Simulation summary

Q: What does hybrid DFT (HSE06) give for cubic Zn₂Ti₃O₈?
A: The calculated band gap E_g is 4.4 eV.

Task: estimate the hybrid DFT (HSE06) result for CsPuHCl₆ (#1).
Answer: calculated band gap E_g 2.7 eV

Task: estimate the hybrid DFT (HSE06) result for Ag₂CrO₄ (disilver chromate) (#227).
Answer: calculated band gap E_g 2.5 eV
Measurements on Ag2CrO4 (Pnma) find a band gap of 1.75 eV.

Task: estimate the hybrid DFT (HSE06) result for Zn₃MnFe₈O₁₆ (#115).
Answer: calculated band gap E_g 2.4 eV

Q: What does r2SCAN+rVV10 give for LiInCl₂ (#46)?
A: The calculated band gap E_g is 2.3 eV.

Q: What does DFT (r2SCAN) give for Na3PaHf2S6 (C2/m)?
A: The calculated band gap E_g is 0.0 eV.

Q: What does hybrid DFT (HSE06) give for La2Rh3AuSn4 (P-4m2)?
A: The calculated band gap E_g is 0.0 eV.

Q: What does hybrid DFT (HSE06) give for AgIBr₂ (#12)?
A: The calculated band gap E_g is 1.3 eV.

Task: estimate the r2SCAN+U result for KScPuBr6 (P-31c).
Answer: calculated band gap E_g 0.2 eV

Task: estimate the hybrid DFT (HSE06) result for Nd₂Si₂O₇ (neodymium pyrosilicate) (#14) (remark: 4f levels left out).
Answer: calculated band gap E_g 6.4 eV

Q: What does hybrid DFT (HSE06) give for Ba₂LaCu₂NbO₈ (#140)?
A: The calculated band gap E_g is 2.5 eV.

Task: estimate the hybrid DFT (HSE06) result for GeRuTe (#14).
Answer: calculated band gap E_g 0.8 eV

Q: What does DFT (r2SCAN) give for BaLaPd₂Ga₂ (#164)?
A: The calculated band gap E_g is 0.0 eV.

Q: What does r2SCAN+U give for NaFe3(PO4)3 (C2/c)?
A: The calculated band gap E_g is 0.6 eV.

Q: What does hybrid DFT (HSE06) give for Sr₇YbIr₂O₁₂ (#155)?
A: The calculated band gap E_g is 0.0 eV.

Task: estimate the hybrid DFT (HSE06) result for SrPd₂Bi₂ (#12).
Answer: calculated band gap E_g 0.0 eV
When SrPd2Bi2 (CaBe2Ge2 type, P4/nmm) is measured, the band gap is 0 eV (a metal, no gap).

Task: estimate the hybrid DFT (HSE06) result for Ca₅Al₂P₆ (#55).
Answer: calculated band gap E_g 1.2 eV

Task: estimate the DFT (r2SCAN) result for La₂Ni₃AgSi₄ (#115).
Answer: calculated band gap E_g 0.0 eV

Q: What does hybrid DFT (HSE06) give for YWN₃ (#26)?
A: The calculated band gap E_g is 2.5 eV.

Q: What does hybrid DFT (HSE06) give for CaBeF₄ (calcium tetrafluoroberyllate) (#141)?
A: The calculated band gap E_g is 10.4 eV.

Task: estimate the hybrid DFT (HSE06) result for NiCo2SiO4 (Cm).
Answer: calculated band gap E_g 1.0 eV

Q: What does hybrid DFT (HSE06) give for LiCdZn₂F₈ (#12)?
A: The calculated band gap E_g is 0.0 eV.

Q: What does hybrid DFT (HSE06) give for CsSrDyCl₆ (#149) (remark: 4f levels left out)?
A: The calculated band gap E_g is 7.0 eV.

Task: estimate the DFT (r2SCAN) result for Ni₅S₄ (#121).
Answer: calculated band gap E_g 0.0 eV